formula & case & method & remark & result \\
\hline
MgCp2 adsorbed on bare β-Ga2O3(010) & molecular adsorption, coverage 0.73 nm⁻² & HSE06-D3//r2SCAN+rVV10 & not checked against measurements; partly dissociated, with a bond stretched by over 18%; the surface is metastable, as it has a lower form & Ead (negative values indicate attraction to the surface) -3.37 eV \\
CoCp(CO)2 adsorbed on Si0.5Ge0.5(100)-(2×1), with one H on each dimer atom & coverage 0.82 per nm², intact & r2SCAN+rVV10 & not checked against measurements; one random arrangement of the alloy & Ead (negative values indicate attraction to the surface) -0.44 eV \\
(2,4-dimethylpentadienyl)(ethylcyclopentadienyl)ruthenium adsorbed on amorphous Al2O3 with 7.2 OH per nm² & molecular adsorption, coverage 0.90 nm⁻² & ωB97M-V//r2SCAN+rVV10 & not checked against measurements; one small patch, and a learned potential made the glass; the surface is metastable, as it has a lower form & Ead (negative values indicate attraction to the surface) -1.37 eV \\
EtSH adsorbed on Si(110), with one H on each top Si atom & molecular adsorption, coverage 0.80 nm⁻² & ωB97M-V//r2SCAN+rVV10 & not checked against measurements & Ead (negative values indicate attraction to the surface) -0.34 eV \\
ReO3Me adsorbed on α-cristobalite SiO2(101) with 4.9 single silanols per nm² & coverage 0.61 per nm², intact & ωB97M-V//r2SCAN+rVV10 & the same calculation in r2SCAN+rVV10 missed its lab check & Ead (negative values indicate attraction to the surface) -0.66 eV \\
WF6 on the wurtzite ZnO (10-10) surface, bare & molecular adsorption, coverage 0.75 nm⁻² & ωB97M-V//r2SCAN+rVV10 & not checked against measurements; a bond of the surface opens & Ead (negative values indicate attraction to the surface) -2.26 eV \\
AlMe3 adsorbed on fluorinated bixbyite In2O3(111), with 3.4 bridging F per nm² & molecular adsorption, coverage 0.56 nm⁻² & HSE06-D3//r2SCAN+rVV10 & not checked against measurements; counts from the monomer, though the vapour can be largely dimers; at best metastable, as a reacted form is lower in r2SCAN+rVV10 & Ead (negative values indicate attraction to the surface) -2.09 eV \\
Rh(CH2CHCH2)3 adsorbed on Rh(111) precovered with 1.9 CH2CHCH2 per nm² & 1.57 nm² cell & RPBE//rev-vdW-DF2 & the same calculation in rev-vdW-DF2 missed its lab check on clean surfaces & adsorption energy, with more negative values meaning stronger binding 0.44 eV \\
Zr(NEtMe)4 adsorbed on amorphous Si3N4 with 4.3 NH2 and 4.3 NH per nm² & molecular adsorption, coverage 0.43 nm⁻² & r2SCAN+rVV10 & not checked against measurements; one small patch, and a learned potential made the glass; the surface is metastable, as it has a lower form; a bond of the surface opens & Ead (negative values indicate attraction to the surface) -1.74 eV \\
CH3NH2(ads) on hex. MoSi2(10-11) (Si-term.) & - & r2SCAN+rVV10//rev-vdW-DF2 & the same calculation in rev-vdW-DF2 missed its lab check & adsorption energy, with more negative values meaning stronger binding -1.44 eV; formation energy (gas-phase references: CH4, NH3, H2) -0.29 eV \\
dicobalt hexacarbonyl tert-butylacetylene adsorbed on fluorinated monoclinic ZrO2(-111), with 18.0 F per nm² & molecular adsorption, coverage 0.75 nm⁻² & rev-vdW-DF2//r2SCAN+rVV10 & not checked against measurements; the surface is metastable, as it has a lower form & Ead (negative values indicate attraction to the surface) -0.66 eV \\
oxygen atom bound to the bare copper(111) surface & θ = 1.14 nm⁻² & RPA@PBEsol//r2SCAN+rVV10 & - & Ead (negative values indicate attraction to the surface) -4.09 eV \\
benzaldehyde adsorbed on bare α-MoO3(010) & molecular adsorption, coverage 0.77 nm⁻² & rev-vdW-DF2//r2SCAN+rVV10 & - & Ead (negative values indicate attraction to the surface) -0.38 eV \\
atomic F adsorbed on Ru(0001) precovered with 3.9 C per nm² & 1.02 nm² cell & RPBE//rev-vdW-DF2 & the same calculation in rev-vdW-DF2 missed its lab check on clean surfaces; the search may have missed a lower arrangement of the layer & adsorption energy, with more negative values meaning stronger binding -3.44 eV; ΔE_ads relative to the clean surface (positive = weaker adsorption) 0.30 eV \\
adsorbed BF3 on an unsupported MoS2 monolayer & molecular adsorption, coverage 0.72 nm⁻² & HSE06-D3//r2SCAN+rVV10 & not checked against measurements & Ead (negative values indicate attraction to the surface) -0.26 eV \\
SiH2I2 adsorbed on the clean C54 TiSi2(001) surface & molecular adsorption, coverage 0.64 nm⁻² & r2SCAN+rVV10 & not checked against measurements; the thin slab distorts; the surface is metastable, as it has a lower form; at best metastable, as a reacted form is lower in r2SCAN+rVV10 & Ead (negative values indicate attraction to the surface) -1.37 eV \\
C2H4 on O-precovered Ir(111) (quarter monolayer, fcc hollows, 2×2 periodicity) & molecular adsorption, coverage 0.98 nm⁻² & rev-vdW-DF2 & not checked against measurements & Ead (negative values indicate attraction to the surface) -1.20 eV \\
SiMe3Cl adsorbed on bare monoclinic HfO2(-111) & molecular adsorption, coverage 0.76 nm⁻² & RPA+rSE@PBEsol//r2SCAN+rVV10 & not checked against measurements; at best metastable, as a reacted form is lower in r2SCAN+rVV10 & Ead (negative values indicate attraction to the surface) -0.87 eV \\
Mo(CO)6/bixbyite-Y2O3(111) (clean surface) & molecular adsorption, coverage 0.52 nm⁻² & RPBE-D3//r2SCAN+rVV10 & not checked against measurements & Ead (negative values indicate attraction to the surface) -1.32 eV \\
CF2 adsorbed on OH/H2O-terminated GaN(0001), 3 OH and 1 H2O per 4 top Ga atoms & molecular adsorption, coverage 0.95 nm⁻² & ωB97M-V//r2SCAN+rVV10 & not checked against measurements; the slab has an unscreened polarization field; the surface is metastable, as it has a lower form; at best metastable, as a reacted form is lower in r2SCAN+rVV10 & Ead (negative values indicate attraction to the surface) -0.47 eV \\
NH3 adsorbed on hydroxylated anatase TiO2(001), with 4.7 terminal OH per nm² & coverage 0.78 per nm², intact & RPBE-D3//r2SCAN+rVV10 & not checked against measurements; the real surface's reconstruction is left out; at best metastable, as a reacted form is lower in r2SCAN+rVV10 & Ead (negative values indicate attraction to the surface) -0.72 eV \\
HfCl4 adsorption complex on clean W(110) & molecular adsorption, coverage 0.88 nm⁻² & RPA@PBEsol//r2SCAN+rVV10 & not checked against measurements; the RPA's k-mesh may be too coarse & Ead (negative values indicate attraction to the surface) -2.70 eV \\
dicobalt hexacarbonyl tert-butylacetylene adsorbed on bare MgO(100) & coverage 0.71 per nm², intact & RPBE-D3//r2SCAN+rVV10 & not checked against measurements & Ead (negative values indicate attraction to the surface) -1.07 eV \\
PH3 on a NiSi(010) surface terminated by both Ni and Si atoms (indexed with b < a < c) & - & RPBE//rev-vdW-DF2 & the same calculation in rev-vdW-DF2 missed its lab check & adsorption energy, with more negative values meaning stronger binding -0.51 eV \\
HNMe2 adsorbed on bare GaAs(110) & molecular adsorption, coverage 0.74 nm⁻² & HSE06-D3//r2SCAN+rVV10 & the same calculation in r2SCAN+rVV10 missed its lab check & Ead (negative values indicate attraction to the surface) -1.55 eV \\
C6H6(ads) on Mo(321) & - & r2SCAN+rVV10//rev-vdW-DF2 & the same calculation in rev-vdW-DF2 missed its lab check & adsorption energy, with more negative values meaning stronger binding -2.82 eV; E_form using CH4 gas and H2 gas as references 4.45 eV \\
TiCl4 adsorbate on the clean (110) face of rutile-structured SnO2 & molecular adsorption, coverage 0.78 nm⁻² & rev-vdW-DF2//r2SCAN+rVV10 & not checked against measurements; partly dissociated, with a bond stretched by over 18%; depends on the slab's thickness; at best metastable, as a reacted form is lower in r2SCAN+rVV10 & Ead (negative values indicate attraction to the surface) -1.63 eV \\
aniline adsorbed on bare Ge(100), with buckled dimers (p(2×2)) & coverage 0.78 per nm², intact & r2SCAN+rVV10 & this method missed its lab check & Ead (negative values indicate attraction to the surface) -1.33 eV \\
H2 adsorbed on Al/Sc-terminated Al3Sc(111) & - & rev-vdW-DF2 & this method missed its lab check & adsorption energy, with more negative values meaning stronger binding -0.28 eV \\
CH3CH(CH3)OH adsorbed on Co(0001) & - & r2SCAN+rVV10//rev-vdW-DF2 & the same calculation in rev-vdW-DF2 missed its lab check & adsorption energy, with more negative values meaning stronger binding -0.85 eV; formation energy (gas-phase references: CH4, H2O, H2) 1.53 eV \\
ZrCl4 adsorbed on the clean TiN(100) surface & molecular adsorption, coverage 0.86 nm⁻² & r2SCAN+rVV10 & this method missed its lab check & Ead (negative values indicate attraction to the surface) -3.86 eV \\
CH2NH(ads) on Ni(111) & - & RPBE//rev-vdW-DF2 & the same calculation in rev-vdW-DF2 missed its lab check & adsorption energy, with more negative values meaning stronger binding -0.40 eV; formation energy (gas-phase references: CH4, NH3, H2) 2.05 eV \\